harmonic transition-state theory on rev-vdW-DF2 predicts that the reaction HfCp2Cl* → HfCpCl* + (Cp)* on Si-terminated HfSi(210) (axes b < c < a) (remark: this method missed its lab check on barriers) has a log10 of the forward rate constant in s⁻¹ (200 °C) of 9.1, a log10 of the forward rate constant in s⁻¹ (300 °C) of 9.8, a log10 of the forward rate constant in s⁻¹ (400 °C) of 10.3 and a log10 of the backward rate constant in s⁻¹ (300 °C, per site at unit coverages) of 5.7. RPBE ΔSCF on r2SCAN+rVV10 geometries gives a Cl atom (bonded to Ta of the surface) of the adsorbed product of the step MoO2Cl2 → MoO2Cl* + Cl* on adsorbate-free cubic-phase TaN(100) with structural distortion (surface coverage 0.65 nm⁻²) (remark: not checked against measurements; the thin slab distorts; the surface is metastable, as it has a lower form; the program warned about the relaxation's electronic state; the slab is probably too thin, so it may be 0.4 eV off; the product may have lower forms) a core-level Cl 2p3/2 binding-energy shift (relative to Cl bonded to Mo in gaseous MoO2Cl2, after adding the adsorbate-free surface's work function) of -4.97 eV. r²SCAN predicts that an O atom (bonded to 2 In and 2 Zn; 3.80 Å from the defect) at interstitial H (charge -1; as H on metal; nearest metals In at 1.9 Å, Zn at 2.0 Å, In at 2.2 Å, In at 3.0 Å and In at 3.4 Å) in amorphous In-Zn oxide (In:Zn = 1:1) (remark: not checked against measurements; a learned potential made the glass; usually not the lowest form at this charge; includes a lasting rearrangement of the glass; without the cell's charged background, about 0.2 eV higher per unit of positive charge; with the core hole its sign may differ) has an initial-state O 1s binding-energy shift (relative to its element's mean in the defect-free film) of 0.24 eV and an initial-state O 1s binding-energy shift (relative to the same atom without the defect) of -0.19 eV. r2SCAN on HSE06 geometries predicts that the Ga–vacancy complex (GaZr–VO) in monoclinic ZrO$_2$ (charge -2, spin 1/2, on the O site with 3 Zr at a mean 2.09 Å, about C1 symmetry, nucleus: Zr with 7 O at 2.04 to 2.27 Å, 3.46 Å from the atom with the most spin) (remark: hardly checked against measurements for such a metal; much of the isotropic part may be the PAW potential's error; the isotropic part is numerically unsure by about 3 MHz; the orbital term is left out, and may be large; the isotropic part lacks core polarization; in a test radical the isotropic part was over 25% off the all-electron value) has an isotropic ⁹¹Zr hyperfine coupling a of -8.94 MHz. DD-RSH-CAM predicts that a Na-on-Zn substitution (NaZn) in Zn$_2$SnO$_4$ (zinc tin oxide) (P4$_1$22) (4a site, CN = 6 (O), d$_{avg}$ = 2.12 Å) (remark: the carriers may be the host's own; a charge may not be stable; a further charge may be stable; this method missed its lab check) has a highest stable charge of 1 e. ωB97X-D3(BJ) gives the first-order saddle point on the gas-phase protolysis pathway from SiHBr$_3$ + H$_2$ to SiH$_2$Br$_2$ + HBr (reaction path with spin multiplicity 1) a magnitude of the imaginary frequency of 825 cm-1, a Si-H distance (additional bond between the two reactants) of 1.79 Å, a Si-H Mayer bond order (additional bond between the two reactants) of 0.23 and a total Hirshfeld charge on the first reactant's atoms of -0.11 e. HSE06 gives interstitial O in amorphous In-Zn oxide (In:Zn = 1:2) (at a site where it rests at charge 0 as a peroxide ion, with O bonded to In at 2.18 Å, In at 2.23 Å, In at 2.32 Å, and O bonded to Zn at 2.02 Å, Zn at 2.05 Å, Zn at 2.27 Å) (remark: a learned potential made the glass; not checked against measurements, and a related check on crystals missed; a single hole may be bound too weakly; one site in one model; a lower form exists; includes a lasting rearrangement of the glass; a lower form of another sort isn't counted) a transition level below conduction band (-1/-2) of 1.09 eV and a transition level above valence band (-1/-2) of 0.84 eV. r2SCAN with a full core hole predicts that an O atom (neighbours Ga at 1.98 Å (which has 5 O), Zn at 2.00 Å (4 O), In at 2.10 Å (5 O), Zn at 2.13 Å (5 O)) in amorphous InGaZnO_x (In/Ga/Zn molar ratio 2/1/2) (quenched structure 6, no defects, broadening of 1 eV, energy axis shifted so the ZnO peak matches experiment) (remark: not checked against measurements; a learned potential made the glass) has a peak cross-section of the O K-edge absorption (1st of 3 peaks) of 1.15 Mb, a peak cross-section of the O K-edge absorption (2nd of 3 peaks) of 0.66 Mb and a peak cross-section of the O K-edge absorption (3rd of 3 peaks) of 0.38 Mb. r2SCAN+rVV10//rev-vdW-DF2 predicts that an adlayer of AlCl on Al/Cu-terminated θ-CuAl2(101) (1.41 nm² cell) (remark: not checked against measurements; lies above a mixture of thinner and denser layers in rev-vdW-DF2) has a mean adsorption energy per adsorbate (negative if bound) (2.8 per nm²) of -2.43 eV. r2SCAN with semicore states gives a Ga atom (bonded to 5 O at 1.86 to 2.16 Å) in amorphous InGaZnO_x (In/Ga/Zn molar ratio 3/2/1) (defect-free quenched configuration #8) (remark: such values missed their lab check; a learned potential made the glass) a quadrupole coupling C_Q of ⁷¹Ga of -19.3 MHz. RPBE//rev-vdW-DF2 gives Al(N(CH$_3$)$_2$)(CH$_3$)$_2$ adsorbed on the aluminum-terminated (110) face of D0₂₃-type ZrAl$_3$ (remark: the same calculation in rev-vdW-DF2 missed its lab check; some starts fell apart, so it may be short-lived) an adsorption energy (negative if bound) of -0.79 eV and a formation energy (against Al(s), CH4(g), NH3(g) and H2(g)) of 2.61 eV. HSE06 ΔSCF on r2SCAN+rVV10 geometries gives an N atom (in C10H24N3W; bonded to C and W) of reacted W(NtBu)2(NMe2)2 (split into C10H24N3W (on Al and N) and C2H6N (on Al)) on clean (10$\bar{1}$0)-oriented AlN surface (surface coverage 0.59 nm⁻²) (remark: its lab check passed, but had no case like this; other products may be lower) a core-level N 1s binding energy (from the vacuum level of the adsorbate-free surface, calibrated to one measured line) of 403.11 eV and a core-level N 1s binding-energy shift (relative to the substrate's own line) of 1.98 eV. LAK ΔSCF on r2SCAN geometries gives an In atom (neighbours O at 2.13, 2.13, 2.16, 2.20 and 2.31 Å; H at 2.02 Å; nearest metal Ga at 3.02 Å; 2.02 Å from the defect) at an O vacancy holding one H (charge -1; as H on metal; the missing O was bonded to 4 In; nearest metals In at 2.2 Å, In at 2.3 Å, In at 2.5 Å, In at 2.6 Å and Ga at 3.5 Å) in amorphous InGaZnO_x (In/Ga/Zn molar ratio 3/1/1) (remark: not checked against measurements; a learned potential made the glass; it may ionize in a larger cell; metals trap two of the electrons, and in HSE06 such forms are almost never as stable as charge +1; without the cell's charged background, about 0.2 eV higher per unit of positive charge) a core-level In 3d binding-energy shift (relative to its element's mean in the defect-free film) of 0.32 eV. TASK predicts that interstitial H near the interface of ZrO2/SiO2 on Si(001) (1.3 Å into the amorphous SiO2 from interface 1, the upper (001) face of Si against SiO2, bonded to 1 O at charge +1, bonded to 1 Si at charge -1) (remark: one site in one model; one charge is only metastable; its rebonding leaves an atom further out short of a bond; the same calculation in HSE06 missed its lab check) has a transition level above valence band of Si (+1/0) of -0.38 eV. RPBE//r2SCAN+rVV10 predicts that the etch step (*Ge)3GeBr + Br2(g) → (*Ge)2GeBr2 + *GeBr (Br2 breaking the Ge-Ge back bond) on Ge(111), with one H on each top Ge atom (1.25 nm² cell) (remark: not checked against measurements; a ligand bridges two atoms, which the equation doesn't show; other bonds change too) has a reaction energy (from the separated reactants to the product) of 0.83 eV. ωB97M-V/SMD//B3LYP-D4 predicts that the first transition state in the aqueous cleavage of the Ta-O bond of TaO(OH)2-OTaO(OH)2 (a cluster model of Ta2O5) by HF2⁻ (6 further explicit waters, etchant at 1 mol/L, a path on which the metal first binds the new group; at this point: Ta-F forms) has a Ta-O Wiberg bond order (bond to the leaving group) of 0.75, an intrinsic atomic orbital charge on the central Ta of 1.93 e, an intrinsic atomic orbital charge on the leaving O of -0.81 e and a Ta-F Wiberg bond order (forming bond) of 0.05. rev-vdW-DF2//r2SCAN+rVV10 predicts that the reaction Si-H* + Cu(hfac)(vtms) → Si-Cu(vtms)* + Hhfac (ligand exchange on a hydrogen-ended surface; vtms = vinyltrimethylsilane) on Si(100)-(2×1), with one H on each dimer atom (1.18 nm² cell) (remark: not checked against measurements) has an overall barrier (largest rise from any state to a later one, desorption included) of 1.39 eV. optB88-vdW on rev-vdW-DF2 geometries gives an ordered monolayer of the phosphonic acid C18H39O3P (R-PO(OH)2 → RPO3H* + ½ H2, R = octadecyl) on clean Ti(0001) (molecular coverage 4.49 nm⁻², 1 per periodic cell) (remark: not checked against measurements; r2SCAN+rVV10's magnetism here may be an artefact; noisy by about 0.05 eV) a work function of the uncoated surface of 4.59 eV. HSE06 on r2SCAN+rVV10 geometries gives layered hexagonal (held flat) BeO with Zn on 33.3% of the cation sites (stress-free, one quasi-random Be32Zn16O48 cell) (remark: this method missed its lab check) a theoretical band gap (counting any defect levels) of 4.8 eV. optB88-vdW//rev-vdW-DF2 predicts that HI* → H* + I* on Si-terminated tetragonal MoSi$_2$(112) with 6.5 I/nm² precoverage (slab cell with a surface area of 1.24 nm²) (remark: not checked against measurements; the surface itself rearranges; the layer rearranges into a lower form than its reference; the layer rearranges into a higher form than its reference, and a lower one may exist; the layer has a lower arrangement that the search missed) has a reaction energy (each species adsorbed separately) of -0.42 eV. RPBE//rev-vdW-DF2 gives the dissociation of adsorbed HfNF into adsorbed HfN and F on Hf/N-terminated HfN(100) (remark: this method puts whole depositions too far uphill) a reaction energy (each species adsorbed separately) of 0.26 eV. binary-encounter-Bethe (BEB) theory on Hartree-Fock orbitals with an ωB97M-V threshold gives gaseous NiMe2(cod) (name: (1,5-cyclooctadiene)dimethylnickel) (remark: not checked against measurements; its ionization threshold is unsure) a total electron-impact ionization cross section at 50 eV of 24.7 Å², a total electron-impact ionization cross section at 70 eV of 26.8 Å², a total electron-impact ionization cross section at 100 eV of 26.8 Å², a total electron-impact ionization cross section at 200 eV of 22.3 Å², a total electron-impact ionization cross section at 500 eV of 13.7 Å² and a total electron-impact ionization cross section at 1000 eV of 8.46 Å². LAK on r2SCAN geometries predicts that an O atom (bonded to 3 In; 3.95 Å from the defect) at interstitial H (charge -1; as a hydroxyl; nearest metals Ga at 2.7 Å, Zn at 2.7 Å, In at 2.8 Å, In at 3.0 Å and In at 3.2 Å) in amorphous InGaZnO_x (In/Ga/Zn molar ratio 10/1/1) (remark: such values missed their lab check; a learned potential made the glass; it may ionize in a larger cell; metals trap two of the electrons, and in HSE06 such forms are almost never as stable as charge +1; includes a lasting rearrangement of the glass) has a quadrupole coupling C_Q of ¹⁷O of 4.21 MHz. G0W0@ωB97X-D3(BJ)//ωB97X-D3(BJ) predicts that gaseous Ru(NMe2)2 (name: bis(dimethylamido)ruthenium) (remark: not checked against measurements) has a binding energy of occupied level 1 (counted from the highest, with levels of like energy grouped) of 6.6 eV, a binding energy of occupied level 2 (counted from the highest, with levels of like energy grouped) of 7.0 eV, a binding energy of occupied level 3 (counted from the highest, with levels of like energy grouped) of 7.4 eV, a binding energy of occupied level 4 (counted from the highest, with levels of like energy grouped) of 7.8 eV, a binding energy of occupied level 5 (counted from the highest, with levels of like energy grouped) of 8.0 eV and a binding energy of occupied level 6 (counted from the highest, with levels of like energy grouped) of 8.4 eV. PBEsol on HSE06 geometries gives the F–Nb complex (FO–NbHf) in monoclinic HfO$_2$ (charge -1, spin 1/2, on the O site with 3 Hf at a mean 2.08 Å, about C1 symmetry, nucleus: F with 2 Hf at 2.09 to 2.22 Å and 1 Nb at 2.24 Å, part of the defect, 2.24 Å from the atom with the most spin) (remark: this charge is never the stable one) a net spin on the atom (in its Voronoi cell) of 0.021 electrons. DD-r2SCAN predicts that Cl on C's site next to a vacancy of Si in 4H-SiC (P63mc) (on the hexagonal site of Si and the quasi-cubic site of C, net spin 1 μB at charge +2 and 2 μB at charge +1) (remark: the spin is unsure; may be a broken-symmetry spin state) has a mass-weighted displacement ΔQ between the charge states (+2/+1) of 0.87 amu^½ Å and a largest displacement of an atom between the charge states (+2/+1) of 0.12 Å. RPBE on rescaled rev-vdW-DF2 geometries gives substitutional Sc at a top-layer Si site of Co/Si-terminated CoSi(100) (remark: the same calculation in rev-vdW-DF2 missed its lab check on pure metals; the clean slab may be magnetic) a substitution energy (Sc taken from solid Sc, Si returned to solid Si) of -0.15 eV. rev-vdW-DF2 predicts that CO adsorbed on Ru/Si-terminated CsCl-type RuSi(110) precovered with 6.2 CO per nm² (slab cell with a surface area of 0.97 nm²) has a net Bader charge on the adsorbate of -0.19 e, a work function change on adsorption of 0.03 eV and a highest harmonic wavenumber of the adsorbate of 1984 cm-1. r²SCAN gives a Zn atom (bonded to 4 O; 3.03 Å from the defect) (the higher in shift of 2 such) at an O vacancy (charge 0; the missing O was bonded to 4 Zn; nearest metals Zn at 1.2 Å, Zn at 1.5 Å, Zn at 2.6 Å, Zn at 3.0 Å and Zn at 3.0 Å) in amorphous In-Zn-O with In:Zn = 1:3 (remark: not checked against measurements; a learned potential made the glass; it may ionize in a larger cell; includes a lasting rearrangement of the glass; with the core hole its sign may differ) an initial-state Zn 1s binding-energy shift (relative to its element's mean in the defect-free film) of 0.01 eV and an initial-state Zn 1s binding-energy shift (relative to the same atom without the defect) of 0.32 eV. r2SCAN-D4//ωB97X-D3(BJ) gives the polar dissociation of an isolated NbCl$_5$(C$_2$H$_4$) molecule to NbCl$_4$(C$_2$H$_4$)⁺ and Cl⁻ by electron impact (remark: not checked against measurements) a thermochemical threshold energy at 0 K of 6.91 eV. r²SCAN predicts that CdTe (cadmium telluride) (F$\bar{4}$3m) (isotropic in-plane tensile strain, (100) orientation, out-of-plane lattice spacing optimized) has a mean in-plane true stress (at 12% biaxial strain) of 3.45 GPa, a mean in-plane true stress (at 14% biaxial strain) of 4.01 GPa, a mean in-plane true stress (at 16% biaxial strain) of 4.68 GPa and a mean in-plane true stress (at 18% biaxial strain) of 5.45 GPa. HSE06 on r2SCAN geometries gives an In atom (bonded to 6 O; 3.49 Å from the defect) at an O vacancy with one H 2.0 Å away (charge -1; as H on metal; the missing O was bonded to 1 In, 1 Ga and 1 Zn; the metals nearest to the vacant site are Zn at 1.6 Å, Ga at 1.7 Å, In at 2.3 Å, Zn at 3.4 Å and In at 3.4 Å) in amorphous InGaZnO_x (In/Ga/Zn molar ratio 5/1/6) (remark: such values missed their lab check, which had only other elements; a learned potential made the glass; it may ionize in a larger cell; metals trap two of the electrons, and in HSE06 such forms are almost never as stable as charge +1) a quadrupole coupling C_Q of ¹¹⁵In of 249 MHz.